{"formula": "Pd7PtIn2Al2", "sg": "Pm", "case": "(012) surface", "xc": "r2SCAN+rVV10", "surface energy [J/m^2]": 1.76}
{"formula": "Li2PrBO4", "sg": "I-42m", "case": "(310) surface", "xc": "r2SCAN", "remark": "perhaps lowered by a distortion", "surface energy [J/m^2]": 1.03}
{"formula": "LiAlGeO4", "sg": "P4122", "case": "(210) facet", "xc": "r2SCAN", "surface energy [J/m^2]": 1.51}
{"formula": "FeWN2", "sg": "P63/mmc", "case": "(0001) surface", "xc": "r2SCAN", "remark": "perhaps lowered by a distortion", "surface energy [J/m^2]": 2.37}
{"formula": "FeSi-type ruthenium monosilicide", "case": "(312) facet", "xc": "r2SCAN", "remark": "may be polar", "surface energy [J/m^2]": 2.54}
{"formula": "samarium silver antimonide Sm5Ag2Sb", "sg": "I4/mcm", "case": "(213) facet", "xc": "r2SCAN+rVV10", "surface energy [J/m^2]": 1.19}
{"formula": "cadmium zinc oxide Cd4ZnO5", "sg": "I4/m", "case": "(310) facet", "xc": "r2SCAN+rVV10", "surface energy [J/m^2]": 0.95}
{"formula": "Ba15GdMgSc15O40", "sg": "P1", "case": "(-111) facet", "xc": "r2SCAN", "surface energy [J/m^2]": 1.00}
{"formula": "Y3Si4", "sg": "Cmcm", "case": "(001) surface", "xc": "r2SCAN+rVV10", "remark": "perhaps lowered by a distortion", "surface energy [J/m^2]": 1.12}
{"formula": "TiSb (titanium monoantimonide)", "sg": "P213", "case": "(100) facet", "xc": "r2SCAN", "surface energy [J/m^2]": 1.01}
{"formula": "Tl2Mg12Zn12Te13Se13", "sg": "P1", "case": "(1-10) surface", "xc": "r2SCAN", "remark": "may be polar", "surface energy [J/m^2]": 0.48}
{"formula": "thorium gold hydride ThAuH", "sg": "Cmcm", "case": "(100) facet", "xc": "r2SCAN", "surface energy [J/m^2]": 1.39}
{"formula": "thorium nickel germanide Th3Ni8Ge8", "sg": "I4/mmm", "case": "(001) facet, non-spin-polarized", "xc": "r2SCAN", "surface energy [J/m^2]": 0.95}
{"formula": "aluminum molybdenum nitride Al3Mo8N16", "sg": "R-3m", "case": "(0001) facet", "xc": "r2SCAN", "surface energy [J/m^2]": 1.62}
{"formula": "GeMo2O6", "sg": "Pbcn", "case": "(310) facet", "xc": "r2SCAN", "surface energy [J/m^2]": 0.93}
{"formula": "lanthanum aluminum arsenide LaAl2As3", "sg": "Cmc21", "case": "(010) facet", "xc": "r2SCAN", "surface energy [J/m^2]": 0.66}
{"formula": "yttrium iridium germanide Y5Ir4Ge10", "sg": "P4/mbm", "case": "(100) facet", "xc": "r2SCAN", "surface energy [J/m^2]": 1.47}
{"formula": "Ba15GdMnSc15O40", "sg": "P1", "case": "(100) facet", "xc": "r2SCAN", "surface energy [J/m^2]": 1.06}
{"formula": "sodium tantalum nitride Na5Ta12N20", "sg": "C2/m", "case": "(001) facet", "xc": "r2SCAN", "surface energy [J/m^2]": 0.79}
{"formula": "intermetallic ScPtGa2", "sg": "Cmcm", "case": "(112) facet", "xc": "r2SCAN", "surface energy [J/m^2]": 1.40}
{"formula": "K2Pb2Te3", "sg": "I213", "case": "(111) surface", "xc": "r2SCAN+rVV10", "remark": "perhaps lowered by a distortion", "surface energy [J/m^2]": 0.36}
{"formula": "intermetallic Sc6Ni5", "sg": "Immm", "case": "(011) facet, non-spin-polarized", "xc": "r2SCAN", "surface energy [J/m^2]": 1.47}
{"formula": "Na5IO6", "sg": "C2/m", "case": "(11-1) facet", "xc": "r2SCAN", "surface energy [J/m^2]": 0.71}
{"formula": "Zr8Si2C7", "sg": "P-3m1", "case": "(0001) surface", "xc": "r2SCAN", "surface energy [J/m^2]": 1.68}